When interstitial O near the a-HfO₂/a-Al₂O₃ interface (3.2 Å deep in amorphous HfO₂ measured from interface 2, +2 state with 1 Al, 1 Hf and 1 O neighbours, -2 state with 1 Al and 2 Hf neighbours) is calculated with HSE06 (remark: one site in one model; a metastable level; its depth differs with its charge; this method missed its lab check), the transition level above valence band of amorphous HfO2 (-1/-2) is 1.31 eV, the transition level below conduction band of amorphous HfO2 (-1/-2) is 4.24 eV, the transition level above valence band of amorphous Al2O3 (-1/-2) is 1.06 eV and the transition level below conduction band of amorphous Al2O3 (-1/-2) is 4.38 eV.
When missing O atom near the interface of amorphous HfO₂ with amorphous SiO₂, atomistic model 2 (z = 0.3 Å into amorphous HfO₂, with z = 0 at interface 1) is calculated with HSE06 (remark: one site in one model; a lower structure may be missing; this method missed its lab check), the transition level above valence band of amorphous HfO2 (+2/0) is 3.50 eV.